According to LAK on r2SCAN geometries, an O atom (bonded to 2 Ga and 1 Zn; 3.43 Å from the defect) at an O vacancy holding two H (charge +2; as one H on metal and a hydroxyl; the missing O was bonded to 4 Zn; nearest metals Zn at 1.8 Å, Zn at 1.9 Å, Zn at 2.1 Å, Zn at 2.4 Å and Zn at 3.4 Å) in amorphous Ga-Zn-O with Ga:Zn = 1:2 (remark: such values missed their lab check; a learned potential made the glass) has a ¹⁷O quadrupole coupling constant (C_Q) of 4.23 MHz.
According to LAK on r2SCAN geometries, an O atom (bonded to 1 In and 2 Ga; 2.81 Å from the defect) at interstitial H (charge +1; as a hydroxyl; nearest metals Ga at 2.5 Å, In at 2.9 Å, In at 2.9 Å, Ga at 3.0 Å and Ga at 3.2 Å) in amorphous In-Ga-O with In:Ga = 1:2 (remark: such values missed their lab check; a learned potential made the glass; the structure isn't a minimum in HSE06) has a ¹⁷O quadrupole coupling constant (C_Q) of 4.95 MHz.
According to HSE06 on r2SCAN geometries, an O atom (bonded to 2 In and 2 Ga; 3.96 Å from the defect) at an O vacancy holding two H (charge 0; as two H on metals; the missing O was bonded to 3 In and 1 Zn; nearest metals In at 2.2 Å, Zn at 2.2 Å, In at 2.3 Å, In at 2.5 Å and Ga at 3.2 Å) in amorphous In-Ga-Zn oxide (In:Ga:Zn = 4:1:1) (remark: such values missed their lab check; a learned potential made the glass; the sign means little, as η is near 1) has a ¹⁷O quadrupole coupling constant (C_Q) of -3.57 MHz.
At the HSE06 on r2SCAN geometries level, an O atom (bonded to 4 Zn; 2.77 Å from the defect) at an O vacancy (charge 0; the missing O was bonded to 1 Ga and 3 Zn; nearest metals Ga at 1.6 Å, Zn at 1.7 Å, Zn at 1.8 Å, Zn at 2.7 Å and Zn at 3.0 Å) in a-InGaZnO (In:Ga:Zn = 1:3:6) (remark: such values missed their lab check; a learned potential made the glass) shows a ¹⁷O quadrupole coupling constant (C_Q) of -2.94 MHz.
At the r2SCAN meta-GGA level, an O atom (bonded to 3 Ga at 1.82 to 1.91 Å) in amorphous In-Ga oxide (In:Ga = 1:5) (defect-free, quenched sample 7) (remark: such values missed their lab check; a learned potential made the glass) shows a ¹⁷O quadrupole coupling constant (C_Q) of 4.72 MHz and an asymmetry parameter of the nuclear quadrupole interaction of 0.62.
According to LAK on r2SCAN geometries, an O atom (neighbours Zn at 1.90 Å (which has 4 O), Zn at 2.06 Å (4 O), In at 2.15 Å (3 O), In at 2.42 Å (6 O); 2.44 Å from the defect) at an O vacancy with one H 3.5 Å away (charge -1; as H on metal; the missing O was bonded to 1 In and 3 Zn; the metals nearest to the vacant site are In at 1.6 Å, Zn at 1.9 Å, Zn at 2.6 Å, Zn at 2.6 Å and Zn at 3.0 Å) in amorphous In-Zn-O with In:Zn = 1:5 (remark: such values missed their lab check; a learned potential made the glass; metals trap two of the electrons, and in HSE06 such forms are almost never as stable as charge +1; includes a lasting rearrangement of the glass) has a ¹⁷O quadrupole coupling constant (C_Q) of 2.11 MHz and an asymmetry parameter of the nuclear quadrupole interaction of 0.48.
At the r2SCAN meta-GGA level, an O atom (bonded to 2 Ga and 1 Zn; 2.87 Å from the defect) at an O vacancy holding two H (charge +2; as one H on metal and a hydroxyl; the missing O was bonded to 2 Ga and 1 Zn; nearest metals Ga at 1.7 Å, Zn at 2.0 Å, Ga at 2.5 Å, Zn at 2.9 Å and Ga at 3.1 Å) in amorphous Ga-Zn-O with Ga:Zn = 2:1 (remark: such values missed their lab check; a learned potential made the glass; includes a lasting rearrangement of the glass) shows a ¹⁷O quadrupole coupling constant (C_Q) of 4.63 MHz and an asymmetry parameter of the nuclear quadrupole interaction of 0.45.
At the r2SCAN meta-GGA level, an O atom (bonded to 2 In and 2 Ga; 2.79 Å from the defect) at an O vacancy (charge 0; the missing O was bonded to 1 In and 2 Ga; nearest metals In at 1.6 Å, Ga at 1.8 Å, Ga at 2.1 Å, In at 2.9 Å and In at 3.6 Å) in a-InGaZnO (In:Ga:Zn = 2:3:1) (remark: such values missed their lab check; a learned potential made the glass) shows a ¹⁷O quadrupole coupling constant (C_Q) of -3.54 MHz and an asymmetry parameter of the nuclear quadrupole interaction of 0.69.